Simulation summary

## Ni5B2 (C2/c)
the RPA on the volume (on r2SCAN's orbitals) results
volume by the RPA: 9.34 Å³ per atom

## chalcopyrite magnesium silicon phosphide, type: NaFeO2
the relaxation of a second structure type (LDA) results
calculated functional's gap in the α-NaFeO2-type form: 0.00 eV

## monoclinic Cu<sub>2</sub>ZnSiTe<sub>2</sub>Se<sub>2</sub> (C2)
r2SCAN+rVV10 results
calculated least direct gap: 0.75 eV

## trigonal Co<sub>5</sub>Al<sub>6</sub> (P-3m1)
r2SCAN results
shear modulus: 108 GPa
Young's modulus: 262.3 GPa

## Ti6Ga2C (P-3m1)
r2SCAN results
magnetic moment: 0.0 μB/atom

## ScMnPt2 (P4/mmm), transition: Néel
r2SCAN linear response results
mean-field Néel temperature by linear response: 893 K
Curie-Weiss temperature by linear response: 21 K
magnon bandwidth by linear response: 169 meV
magnon speed by linear response: 47.6 km/s

## trigonal BaSrSiO<sub>4</sub> (P-3m1)
HSE06 results
calculated band gap: 6.0 eV

## orthorhombic Sc<sub>3</sub>P<sub>2</sub> (Pnma), no spin
r2SCAN results
shear modulus: 63.5 GPa
Young's modulus: 157 GPa

## tetragonal V<sub>8</sub>Ga (I4/mmm)
r2SCAN results
volume: 14 Å³/atom

## rhombohedral CaMg<sub>3</sub>(CO<sub>3</sub>)<sub>4</sub> (R32)
r2SCAN+rVV10 results
shear modulus: 48 GPa
Young's modulus: 125 GPa

## RbNa2P (Pmmn), (011) surface
r2SCAN+rVV10 results
surface energy: 0.3 J/m2

## monoclinic SrCaMgSi<sub>2</sub>O<sub>7</sub> (P2<sub>1</sub>)
r2SCAN results
formation energy: -3.2 eV/atom